First-principles data

formula & space group & case & theory & remark & limiting overpotential available for splitting neutral water at the most stable facet from one-shot GW [eV] \\
\hline
(101) Er$_{2}$MgSe$_{4}$ surface & Pnma, orthorhombic & against: water & band alignment in G0W0 (on r2SCAN's bands) & about 1.0 eV less on a face of like energy & 1.00 \\